NiSb2O4 (P42/mbc, tetragonal), (110)-oriented surface; r²SCAN+U+rVV10; surface energy γ 0.5 J/m²
Eu3Bi2S4F4 (I4/mmm, tetragonal); r²SCAN+rVV10; crystallographic density Dx 6.83 g/cm^3; ΔE vs. competing phases 16 meV atom⁻¹; E_coh 4.70 eV atom⁻¹; D(EF) 1.09 per eV per atom
NiOsO4 (Cmmm, orthorhombic); DFT (r2SCAN); compression modulus 198 GPa
Zn3Te2Se (Cc, monoclinic), Co(i); r²SCAN+rVV10; binding energy of a single interstitial Co atom -2.82 eV; effective volume of one added cobalt atom 10.0 Å^3; change in total magnetization of the cell upon insertion of one Co atom 1 Bohr magnetons
Hf3Zn3N (Fd-3m, cubic); DFT (r2SCAN); surface energy of the easiest face's energetically favored termination at the upper limit of the N chemical potential 1.67 J/m²
Ca3Ga2Ge3 (Pnma); DFT (r2SCAN); mean atomic volume 23 Å³/atom
ReAl (P4/nmm, tetragonal); DFT (r2SCAN); mean atomic volume 14 Å³/atom
ordered ZnSe0.25S0.75 (R3m, rhombohedral), start: r²SCAN; G0W0@r²SCAN; smallest direct energy gap from single-shot GW with r²SCAN orbitals and eigenvalues 3.10 eV; energy of the minimum direct gap above Eg in r²SCAN-based G₀W₀ 0.00 eV